First-principles data

According to r2SCAN+rVV10 on r2SCAN geometries, (111) cleavage through a layer of substitutional Os on Al sites in cubic aluminum (Fm-3m) (Γ_Os = 3.63 nm⁻² (1 per 4 primitive 2D cells), cell charge q = 0, cleaved between atomic planes spaced by 2.30 Å) (remark: the same calculation in r2SCAN missed its lab check) has an E<sub>seg</sub> per Os atom (bulk → relaxed cleavage surface, negative values weaken cohesion) of 0.54 eV and a relative shift of the relaxed separation work from the pure-crystal value of 14.2 %.